Simulation summary

Q: What does hybrid DFT (HSE06) give for substitutional sulfur on the carbon site neighboring a nitrogen interstitial (S_C–N_i) in 4H-carborundum (P6_3mc, hexagonal) (4H polytype, charge 0, spin 1/2, on the hexagonal site of C, about C1 symmetry, nucleus: C with 4 Si at 1.88 to 1.89 Å, 3.58 Å from the atom with the most spin) (remark: this charge is never the stable one)?
A: The A(¹³C) principal value (smallest in magnitude) is 26.8 MHz, the middle principal component of the carbon-13 HFC tensor (ordered by magnitude) is 27.0 MHz, the principal ¹³C hyperfine coupling constant of largest magnitude is 27.5 MHz and the core spin-polarisation contribution to the ¹³C Fermi contact term is 0.80 MHz.

Task: estimate the hybrid DFT (HSE06) result for tungsten at a substitutional site (W_C) in cubic diamond (carbon) (charge 0, spin 1, about Td symmetry, nucleus: C with 4 C at 1.54 Å, 3.57 Å from the atom with the most spin, mean of 6 alike).
Answer: A(¹³C) principal value (smallest in magnitude) -0.42 MHz, middle principal component of the carbon-13 HFC tensor (ordered by magnitude) -0.43 MHz, principal ¹³C hyperfine coupling constant of largest magnitude 0.88 MHz and core spin-polarisation contribution to the ¹³C Fermi contact term -0.01 MHz